Simulation summary

CsRbNa2SeS (space group Imm2) by MACE-MPA-0 (machine-learned potential) → compression modulus 22 GPa
intermetallic Pt3Cu4Al (space group R3m, #160) by PET-OMAD-S (machine-learned potential) → compression modulus 182 GPa
scheelite-type ZrGeO4 by DFT-r2SCAN → compression modulus 228 GPa [observed: bulk modulus = 238 GPa]
AgHg2GaSe4 (space group I-42m) by DFT-PBEsol → compression modulus 56 GPa
intermetallic ScNi2Cu4 (space group I4/mmm, #139) by PET-OMat-S (machine-learned potential) → compression modulus 138 GPa
intermetallic CaSc4Ga5 (space group P4/mmm, #123) by DFT-PBEsol → compression modulus 72 GPa
half-Heusler HfRhAs by DFT-PBEsol → compression modulus 167 GPa
hafnium zirconium tungsten carbide HfZrW2C4 (space group C2/m, #12) by PET-MAD-S 1.6 (machine-learned potential) → compression modulus 273 GPa